DFT results

* zincblende silicon carbide, In_Si defect, defects of charge -1, ignoring scattering from mobile carriers: PBEsol (partly with r²SCAN force constants) + T-matrix and Boltzmann transport (remark: the same calculation in r2SCAN missed its lab check on dopants that give free carriers; the defect's scattering is probably a little low; may not be converged in the phonon mesh; from a small supercell, whose images affect the defect strongly) defect concentration giving Δκ_L/κ_L,0 = −10% at 300 K 1.5e+18 cm⁻³, defect concentration giving Δκ_L/κ_L,0 = −50% at 300 K 5.3e+19 cm⁻³